compound; symmetry; system; functional; remark; isotropic HFCC of titanium-47 [MHz]; ⁴⁷Ti anisotropic hyperfine coupling b (A∥ = a + 2b) [MHz]; ⁴⁷Ti quadrupolar coupling constant [MHz]; spin density integrated over the atom's Voronoi cell [electrons]
anatase TiO2; I41/amd; Al on Ti's site, charge 0, spin 1/2, about Cs symmetry, nucleus: Ti with 6 O at 1.84 to 2.07 Å, 2.07 Å from the atom with the most spin; PBEsol on HSE06 geometries; a lower, rearranged state exists; 2.67; -0.15; 15.8; -0.022